ordered In0.4Ga0.4Al0.2As in R3m, R3m site ordering, fraction of unlike pairs = 14%; PBE+D3(BJ) (remark: doubtful: it includes the strain energy of another functional's geometry); configurational energy relative to the ordered R3m structure containing 43% unlike pairs -0.543 meV per atom
Al4Ga3P7 in R3m, R3m site ordering, fraction of unlike pairs = 29%; DFT (PBEsol); configurational energy relative to the ordered R3m structure containing 43% unlike pairs -0.842 meV per atom